compound  symmetry  case  theory  result
V$_2$S$_5$  No. 59  -  B3PW91  calculated smallest direct gap 1.811 eV; median energy of the optical transitions 4.028 eV
PbCd$_2$STe$_2$  No. 44  +1% (001) biaxial strain  HSE  calculated smallest direct gap 1.887 eV; energy relative to the unstrained cell 0.533 meV/atom; mean in-plane stress, positive in tension 0.305 GPa